Q: What does ωB97X-D3(BJ) give for gaseous CoBr3⁺ (quartet, rearranged, cation of: cobalt tribromide)?
A: The shortest Co–Br distance is 2.171 Å.